Simulation summary

Q: What does r2SCAN meta-GGA give for the (10-11) NiAs-type MoN surface [P6<sub>3</sub>/mmc]?
A: The work function is 3.95 eV.
In experiments on MoN (phase not stated), the work function is 5.33 eV (capacitor top electrode material).

Task: estimate the r2SCAN meta-GGA result for the (10-17) TiW<sub>3</sub>C<sub>4</sub> surface [R-3m].
Answer: work function 4.19 eV

Task: estimate the r2SCAN meta-GGA result for the (110) Co<sub>5</sub>Pt<sub>4</sub>Ge surface [P4/m].
Answer: work function 4.74 eV

Q: What does DFT (PBEsol) give for the (11-20) Hf<sub>5</sub>Ge<sub>3</sub>B surface [P6<sub>3</sub>/mcm]?
A: The work function is 4.37 eV.

Task: estimate the r2SCAN meta-GGA result for the (210) surface of ScNi [Pnma] (no spin).
Answer: work function 3.57 eV

Q: What does r2SCAN+rVV10 give for the (001) surface of Ta3S [P4/nmm]?
A: The work function is 4.00 eV.

Q: What does r2SCAN meta-GGA give for the (10-11) Ti<sub>6</sub>Ru<sub>6</sub>OsAl surface [R-3]?
A: The work function is 4.06 eV.

Q: What does r2SCAN+rVV10 give for the (010) AcCu<sub>3</sub> surface [Pnma]?
A: The work function is 3.56 eV.

Q: What does r2SCAN meta-GGA give for the (210) TaNb surface [P4<sub>2</sub>/mmc]?
A: The work function is 3.95 eV.

Q: What does r2SCAN meta-GGA give for the (110) ZrZn<sub>3</sub> surface [Pm-3m]?
A: The work function is 4.03 eV.

Task: estimate the r2SCAN meta-GGA result for the (201) Ca<sub>2</sub>Pt surface [Pnma].
Answer: work function 2.82 eV

Task: estimate the r2SCAN meta-GGA result for the (111) Rh<sub>2</sub>ZnGa surface [Fm-3m].
Answer: work function 4.48 eV

Task: estimate the r2SCAN meta-GGA result for the (111) surface of TaHg2Ga [P4/mmm].
Answer: work function 4.57 eV

Task: estimate the r2SCAN meta-GGA result for the (100) Lu<sub>2</sub>Hf<sub>3</sub> surface [P2<sub>1</sub>/m].
Answer: work function 3.11 eV

Q: What does r2SCAN meta-GGA give for the (100) AuCd-type NbPt surface?
A: The work function is 4.68 eV.

Q: What does r2SCAN meta-GGA give for the (301) FeRhAl<sub>2</sub> surface [I4/mmm]?
A: The work function is 4.47 eV.

Q: What does r2SCAN meta-GGA give for the (001) Hf<sub>5</sub>Pt<sub>2</sub>In<sub>4</sub> surface [Pnma]?
A: The work function is 4.22 eV.

Q: What does r2SCAN meta-GGA give for the (0001) Ti<sub>12</sub>Ta<sub>6</sub>Sn<sub>5</sub>C<sub>12</sub>Sb<sub>4</sub> surface [P-62m]?
A: The work function is 5.01 eV.

Task: estimate the r2SCAN meta-GGA result for the (100) Mn<sub>2</sub>TiTe<sub>4</sub> surface [Pnma].
Answer: work function 5.09 eV

Task: estimate the r2SCAN+rVV10 result for the (010) SrNb<sub>2</sub>Se<sub>4</sub> surface [P2<sub>1</sub>/m].
Answer: work function 1.78 eV

Q: What does r2SCAN meta-GGA give for the (101) HoPt surface [Cmcm]?
A: The work function is 3.45 eV.

Task: estimate the r2SCAN meta-GGA result for the (10-13) Ni<sub>2</sub>IrGa<sub>3</sub> surface [P-3m1] (no spin).
Answer: work function 4.75 eV

Task: estimate the DFT (PBEsol) result for the (010) YTi<sub>3</sub>TaN<sub>5</sub> surface [Pmmn].
Answer: work function 2.95 eV

Task: estimate the r2SCAN meta-GGA result for the (001) Ti<sub>2</sub>TaN<sub>3</sub> surface [Immm].
Answer: work function 2.84 eV

Task: estimate the r2SCAN meta-GGA result for the (201) TiSi surface [P2<sub>1</sub>3].
Answer: work function 4.36 eV

Q: What does r2SCAN meta-GGA give for the (210) La<sub>2</sub>ON surface [P4/mmm]?
A: The work function is 2.23 eV.

Q: What does r2SCAN meta-GGA give for the (001) surface of Mn2Pd9I [P-4m2]?
A: The work function is 4.50 eV.

Task: estimate the r2SCAN meta-GGA result for the (01-11) HfMnAs<sub>2</sub> surface [P-3m1].
Answer: work function 4.15 eV

Q: What does r2SCAN meta-GGA give for the (110) L21 ScCo<sub>2</sub>Ge surface?
A: The work function is 3.90 eV.

Task: estimate the r2SCAN meta-GGA result for the (221) NiCuZn<sub>2</sub> surface [P4/mmm] (no spin).
Answer: work function 4.46 eV

Q: What does r2SCAN meta-GGA give for the (11-22) AlB2-type ZrB<sub>2</sub> surface?
A: The work function is 3.73 eV.
In experiments on ZrB2 (P6/mmm), the work function is 3.67 eV (extrapolated to 0 K; increases linearly with temperature, thermionic emission).

Q: What does r2SCAN meta-GGA give for the (001) MoGaAl surface [I4<sub>1</sub>/amd]?
A: The work function is 4.38 eV.